Calculated properties

Task: estimate the HSE06 result for As4Nb5Pd4 (#87) (remark: doubtful: it includes the strain energy of another functional's geometry).
Answer: formation energy -0.71 eV per atom

Task: estimate the r2SCAN result for Ru3PtNi2 (Pmma).
Answer: lattice constant a 3.721 Å, lattice constant b 3.765 Å, lattice constant c 11.04 Å, density 13.21 g/cm³, mean distance to the nearest neighbour 2.583 Å and shortest distance between two atoms 2.544 Å

Task: estimate the PBEsol result for Ru5ScV4(101) (#123) (t_film = 11.8 Å).
Answer: density of states within about 0.2 eV of the Fermi level 0.943 states/eV per atom

Q: What does r2SCAN give for substitutional P on the Te site (PTe) (site 5 of 6) in a sheet of Bi2GaSbTe6 (substituted fraction x = 1/12) (remark: doubtful)?
A: The work function is 5.29 eV.